Compound & Space group & Method & G [GPa] & Young's modulus [GPa] & experimental value \\
\hline
V5Sn & Cmmm & GGA-PBEsol & 75 & 197 & - \\
orthorhombic potassium trichlorocuprate(I) (K$_2$CuCl$_3$) & Pnma & r²SCAN & 12 & 30 & - \\
orthorhombic tantalum nickel boride (TaNiB$_2$) & Pnma & r2SCAN+rVV10 & 201 & 496 & - \\
C15 MgCu$_2$ & - & r²SCAN & 33 & 89 & shear modulus 36 GPa (Voigt average from measured stiffnesses) \\
orthorhombic barium chromium oxide (BaCr$_2$O$_4$) & Pmmn & r2SCAN+U & 51 & 135 & - \\
tetragonal praseodymium tungsten carbide (Pr$_2$WC$_2$) & P4$_2$/mnm & r²SCAN & 70 & 180 & - \\
perovskite calcium manganite & Pnma & r²SCAN & 114 & 288 & - \\
tetragonal ditantalum boride (Ta$_2$B) & I4/mcm & r²SCAN & 193 & 465 & - \\
orthorhombic intermetallic V$_2$Al & Fmmm & r²SCAN & 72 & 180 & - \\
Ca2Nd2NiMnO8 & Cmme & r²SCAN & 55 & 148 & - \\
monoclinic barium neodymium oxide (Ba$_3$Nd$_4$O$_9$) & Cc & r²SCAN & 43 & 112 & - \\
monoclinic bismuth tantalum oxide (BiTa$_3$O$_9$) & P2$_1$/m & r²SCAN & 83 & 202 & - \\